First-principles data

r2SCAN meta-GGA gives C40 titanium disilicide an absorption cross section per particle volume (C_abs/V) for a small sphere immersed in water, 400 to 700 nm of 12 μm²/μm³ and an absorption cross section per particle volume (C_abs/V) for a small sphere immersed in water, 700 to 1350 nm of 5.9 μm²/μm³.
r2SCAN meta-GGA predicts that monoclinic Ga2CuBa2 in C2/m, #12 has an absorption cross section per particle volume (C_abs/V) for a small sphere immersed in water, 400 to 700 nm of 19 μm²/μm³ and an absorption cross section per particle volume (C_abs/V) for a small sphere immersed in water, 700 to 1350 nm of 7.0 μm²/μm³.
r2SCAN meta-GGA gives rhombohedral ScLaSe2 in R-3m, #166 an absorption cross section per particle volume (C_abs/V) for a small sphere immersed in water, 400 to 700 nm of 33 μm²/μm³ and an absorption cross section per particle volume (C_abs/V) for a small sphere immersed in water, 700 to 1350 nm of 15 μm²/μm³.
r2SCAN meta-GGA gives orthorhombic Ga2ScY in Amm2, #38 an absorption cross section per particle volume (C_abs/V) for a small sphere immersed in water, 400 to 700 nm of 19 μm²/μm³ and an absorption cross section per particle volume (C_abs/V) for a small sphere immersed in water, 700 to 1350 nm of 6.5 μm²/μm³.
r2SCAN meta-GGA gives Fe2Rh in I4/mmm an absorption cross section per particle volume (C_abs/V) for a small sphere immersed in water, 400 to 700 nm of 12 μm²/μm³ and an absorption cross section per particle volume (C_abs/V) for a small sphere immersed in water, 700 to 1350 nm of 5.1 μm²/μm³.
r2SCAN meta-GGA gives Sc2AsP in P63/mmc an absorption cross section per particle volume (C_abs/V) for a small sphere immersed in water, 400 to 700 nm of 11 μm²/μm³ and an absorption cross section per particle volume (C_abs/V) for a small sphere immersed in water, 700 to 1350 nm of 4.5 μm²/μm³.
r2SCAN meta-GGA predicts that rhombohedral AuIr4La8 in R-3m, #166 has an absorption cross section per particle volume (C_abs/V) for a small sphere immersed in water, 400 to 700 nm of 20 μm²/μm³ and an absorption cross section per particle volume (C_abs/V) for a small sphere immersed in water, 700 to 1350 nm of 6.9 μm²/μm³.
r²SCAN+rVV10 gives Ni2GaTe3 in P-3m1 an absorption cross section per particle volume (C_abs/V) for a small sphere immersed in water, 400 to 700 nm of 17 μm²/μm³ and an absorption cross section per particle volume (C_abs/V) for a small sphere immersed in water, 700 to 1350 nm of 3.8 μm²/μm³.
r²SCAN+rVV10 gives Ba4RhCu2Zn in P-6m2 an absorption cross section per particle volume (C_abs/V) for a small sphere immersed in water, 400 to 700 nm of 32 μm²/μm³ and an absorption cross section per particle volume (C_abs/V) for a small sphere immersed in water, 700 to 1350 nm of 7.9 μm²/μm³.
r2SCAN meta-GGA predicts that tetragonal Al3GaAg12 in P4/mmm, #123 has an absorption cross section per particle volume (C_abs/V) for a small sphere immersed in water, 400 to 700 nm of 26 μm²/μm³ and an absorption cross section per particle volume (C_abs/V) for a small sphere immersed in water, 700 to 1350 nm of 2.1 μm²/μm³.
r2SCAN meta-GGA predicts that rhombohedral Zn2Au4MgSr in R-3m, #166 has an absorption cross section per particle volume (C_abs/V) for a small sphere immersed in water, 400 to 700 nm of 19 μm²/μm³ and an absorption cross section per particle volume (C_abs/V) for a small sphere immersed in water, 700 to 1350 nm of 2.6 μm²/μm³.
r2SCAN meta-GGA predicts that tetragonal InCuPt6 in P4/mmm, #123 has an absorption cross section per particle volume (C_abs/V) for a small sphere immersed in water, 400 to 700 nm of 15 μm²/μm³ and an absorption cross section per particle volume (C_abs/V) for a small sphere immersed in water, 700 to 1350 nm of 3.7 μm²/μm³.
r2SCAN meta-GGA gives tetragonal Sn3Ru4Zr in I4/mmm, #139 an absorption cross section per particle volume (C_abs/V) for a small sphere immersed in water, 400 to 700 nm of 8.9 μm²/μm³ and an absorption cross section per particle volume (C_abs/V) for a small sphere immersed in water, 700 to 1350 nm of 3.8 μm²/μm³.
r2SCAN meta-GGA predicts that monoclinic Sn4Cu2Ni in C2/m, #12 has an absorption cross section per particle volume (C_abs/V) for a small sphere immersed in water, 400 to 700 nm of 11 μm²/μm³ and an absorption cross section per particle volume (C_abs/V) for a small sphere immersed in water, 700 to 1350 nm of 3.1 μm²/μm³.
r2SCAN meta-GGA predicts that tetragonal BiAg2NaO4 in P4/nmm, #129 has an absorption cross section per particle volume (C_abs/V) for a small sphere immersed in water, 400 to 700 nm of 14 μm²/μm³ and an absorption cross section per particle volume (C_abs/V) for a small sphere immersed in water, 700 to 1350 nm of 11 μm²/μm³.
r2SCAN meta-GGA gives cubic InNiCoTi in F-43m, #216 an absorption cross section per particle volume (C_abs/V) for a small sphere immersed in water, 400 to 700 nm of 9.9 μm²/μm³ and an absorption cross section per particle volume (C_abs/V) for a small sphere immersed in water, 700 to 1350 nm of 3.0 μm²/μm³.